DFT results

According to HSE06@PBE, CdZn3SeTe3 (space group P3m1) (at 4.5 GPa) has a theoretical band gap of 1.1 eV.